a-SiO2 with an OH site density of 4.1 sites/nm², tris(acetylacetonato)iridium adsorbed on a full inhibitor layer of (dimethylamino)trimethylsilane (bound by SiMe3(NMe2) + H* → SiC3H9* + C2H7N; 2.8 per nm²), in-plane cell area 1.45 nm², pressure of the gas 10 Pa by transition-state theory on r²SCAN+rVV10 (remark: not checked against measurements; crowded by its periodic images; one patch of a glass that a learned potential made; the slab has a lower form; with estimated vibrations) => log10 θ_mol,eq (fractional, non-reactive) at 250 °C -7.8
clean (0001) surface of ruthenium, bis(ethylcyclopentadienyl)ruthenium adsorbed on a full inhibitor layer of 2,2,6,6-tetramethyl-3,5-heptanedione (enol) (bound by Hthd → C11H19O2* + ½ H2; 1.9 per nm²), less one molecule per cell,, in-plane cell area 1.57 nm², pressure of the gas 10 Pa by transition-state theory on rev-vdW-DF2//r²SCAN+rVV10 (remark: not checked against measurements; the inhibitors move aside, over an unknown barrier; with estimated vibrations) => log10 θ_mol,eq (fractional, non-reactive) at 250 °C -2.4